With PBEsol ΔSCF on r²SCAN+rVV10 geometries, we obtain for a Hf atom (bonded to 4 O, and to 3 O of the surface) of intact adsorbed Hf(OMe)4 on am-HfO2 with a surface OH concentration of 6.7 per nm² (areal coverage of 0.84 per square nanometer) (remark: its lab check passed, but had no case like this; one small patch, and a learned potential made the glass; its calibration, in a metal, may not carry over; less sure for a transition metal in a compound) a Hf 4f7/2 core-level binding energy (CLBE, from the surface's pre-adsorption vacuum level, aligned to one measured peak) of 20.87 eV.
With HSE06 ΔSCF on r²SCAN+rVV10 geometries, we obtain for a Hf atom (bonded to 4 Cl, and to O of the surface) of intact adsorbed HfCl4 on α-cristobalite SiO2 (101) with a trimethylsiloxy grafting density of 2.4 nm⁻² and a surface OH density of 2.4 nm⁻² (areal coverage of 0.61 per square nanometer) (remark: its lab check passed, but had no case like this; one of several forms of this termination; its calibration, in a metal, may not carry over; less sure for a transition metal in a compound) a Hf 4f7/2 core-level binding energy (CLBE, from the surface's pre-adsorption vacuum level, aligned to one measured peak) of 22.76 eV.
Calculations on a Hf atom (in Cl3Hf; bonded to 3 Cl, and to 2 O of the surface) of the adsorbed product of the step HfCl4 → HfCl3* + Cl* on clean (111) facet of bixbyite-structured In2O3 (areal coverage of 0.56 per square nanometer) with r²SCAN ΔSCF on r²SCAN+rVV10 geometries (remark: its lab check passed, but had no case like this; its calibration, in a metal, may not carry over; the product may have lower forms; less sure for a transition metal in a compound) yield a Hf 4f7/2 core-level binding energy (CLBE, from the surface's pre-adsorption vacuum level, aligned to one measured peak) of 21.64 eV.
Calculations on a Hf atom (in C11H24HfN3; bonded to 3 N and 5 C, and to O of the surface) of reacted HfCp(NMe2)3 (turned into C11H24HfN3 (with H from the slab, on O)) on TiO2(001) (anatase, hydroxylated, terminal OH at 4.7 nm⁻²) (areal coverage of 0.78 per square nanometer) with HSE06 ΔSCF on r²SCAN+rVV10 geometries (remark: its lab check passed, but had no case like this; the real surface's full reconstruction is left out; its calibration, in a metal, may not carry over; other products may be lower; less sure for a transition metal in a compound) yield a Hf 4f7/2 core-level binding energy (CLBE, from the surface's pre-adsorption vacuum level, aligned to one measured peak) of 20.84 eV.
With r²SCAN ΔSCF on r²SCAN+rVV10 geometries, we obtain for a Hf atom (in C13H17HfO; bonded to O and 6 C, and to 3 O of the surface) of the adsorbed product of the step O-H* + Hf(MeCp)2Me(OMe) → O-Hf(MeCp)2(OMe)* + CH4 on hydroxylated α-Al2O3(0001) slab carrying 15.3 bridging OH groups per square nanometer of surface (areal coverage of 0.73 per square nanometer) (remark: its lab check passed, but had no case like this; its calibration, in a metal, may not carry over; the product may have lower forms; less sure for a transition metal in a compound) a Hf 4f7/2 core-level binding energy (CLBE, from the surface's pre-adsorption vacuum level, aligned to one measured peak) of 20.06 eV.
With HSE06 ΔSCF on r²SCAN+rVV10 geometries, we obtain for a Hf atom (in Cl2Hf; bonded to 2 Cl, and to 2 O of the surface) of the adsorbed product of the step O-H* + O-HfCl3* → (O)2HfCl2* + HCl (earlier: HfCl4 binds at O-H and loses Cl as HCl) on am-InGaZnO4 with a surface OH concentration of 6.9 per nm² (areal coverage of 0.86 per square nanometer) (remark: its lab check passed, but had no case like this; one small patch, and a learned potential made the glass; the surface is metastable, as it has a lower form; its calibration, in a metal, may not carry over; the product may have lower forms; less sure for a transition metal in a compound) a Hf 4f7/2 core-level binding energy (CLBE, from the surface's pre-adsorption vacuum level, aligned to one measured peak) of 20.91 eV.
Calculations on a Hf atom (bonded to 4 Cl, and to P of the surface) of intact adsorbed HfCl4 on bare InP (110) substrate (areal coverage of 0.68 per square nanometer) with PBEsol ΔSCF on r²SCAN+rVV10 geometries (remark: its lab check passed, but had no case like this; its calibration, in a metal, may not carry over; less sure, as electrons probably drifted into a level that the hole pulls down; less sure for a transition metal in a compound) yield a Hf 4f7/2 core-level binding energy (CLBE, from the surface's pre-adsorption vacuum level, aligned to one measured peak) of 21.41 eV.
Calculations on a Hf atom (in C6H18HfN3; bonded to 3 N, and to 3 O of the surface) of the adsorbed product of the step Hf(NMe2)4 → Hf(NMe2)3* + NMe2* on bare monoclinic ZrO2(-111) (coverage 0.75 per nm²) with PBEsol ΔSCF on r²SCAN+rVV10 geometries (remark: its lab check passed, but had no case like this; its calibration, in a metal, may not carry over; the product may have lower forms; less sure for a transition metal in a compound) yield a Hf 4f7/2 core-level binding energy (CLBE, from the surface's pre-adsorption vacuum level, aligned to one measured peak) of 20.62 eV.
Calculations on a Hf atom (in Cl3Hf; bonded to 3 Cl, and to 3 O of the surface) of the adsorbed product of the step HfCl4 → HfCl3* + Cl* on bare rutile-phase SnO2 (110) substrate (areal coverage of 0.78 per square nanometer) with PBEsol ΔSCF on r²SCAN+rVV10 geometries (remark: its lab check passed, but had no case like this; its calibration, in a metal, may not carry over; the product may have lower forms; less sure for a transition metal in a compound) yield a Hf 4f7/2 core-level binding energy (CLBE, from the surface's pre-adsorption vacuum level, aligned to one measured peak) of 22.99 eV.
With PBEsol ΔSCF on r²SCAN+rVV10 geometries, we obtain for a Hf atom (in Cl3Hf; bonded to 3 Cl, and to 3 Al of the surface) of the adsorbed product of the step HfCl4 → HfCl3* + Cl* on bare Al(111) surface (areal coverage of 0.91 per square nanometer) (remark: its lab check passed, but had no case like this; its calibration, in a metal, may not carry over; the product may have lower forms; less sure for a transition metal in a compound) a Hf 4f7/2 binding energy (referenced to the Fermi level, calibrated to one measured line) of 15.69 eV.
Calculations on a Hf atom (in Cl3Hf; bonded to 3 Cl, and to 2 O of the surface) of the adsorbed product of the step O-H* + HfCl4 → O-HfCl3* + HCl on hydroxylated (0001) slab of wurtzite ZnO (bridging OH: 5.6 nm⁻²) (areal coverage of 0.92 per square nanometer) with PBEsol ΔSCF on r²SCAN+rVV10 geometries (remark: its lab check passed, but had no case like this; the slab has an unscreened polarization field; the slab's own field lowers the top's lines by roughly 0.2 eV against the substrate's; its calibration, in a metal, may not carry over; the product may have lower forms; less sure for a transition metal in a compound) yield a Hf 4f7/2 core-level binding energy (CLBE, from the surface's pre-adsorption vacuum level, aligned to one measured peak) of 19.00 eV.
Calculations on a Hf atom (in Cl3Hf; bonded to 3 Cl, and to As of the surface) of the adsorbed product of the step HfCl4 → HfCl3* + Cl* on bare GaAs(110) (coverage 0.74 per nm²) with HSE06 ΔSCF on r²SCAN+rVV10 geometries (remark: its lab check passed, but had no case like this; its calibration, in a metal, may not carry over; the product may have lower forms; less sure, as electrons probably drifted into a level that the hole pulls down; less sure for a transition metal in a compound) yield a Hf 4f7/2 core-level binding energy (CLBE, from the surface's pre-adsorption vacuum level, aligned to one measured peak) of 22.18 eV.
Calculations on a Hf atom (in Cl3Hf; bonded to 3 Cl, and to 3 O of the surface) of the adsorbed product of the step O-H* + HfCl4 → O-HfCl3* + HCl on Si(111), with one OH on each top Si atom (coverage 0.87 per nm²) with HSE06 ΔSCF on r²SCAN+rVV10 geometries (remark: its lab check passed, but had no case like this; an idealized termination; its calibration, in a metal, may not carry over; the product may have lower forms; less sure, as electrons probably drifted into a level that the hole pulls down; less sure for a transition metal in a compound) yield a Hf 4f7/2 core-level binding energy (CLBE, from the surface's pre-adsorption vacuum level, aligned to one measured peak) of 21.40 eV.